UO2F2 in R-3m by r2SCAN+rVV10 -> shear modulus μ 26 GPa, tensile modulus 65 GPa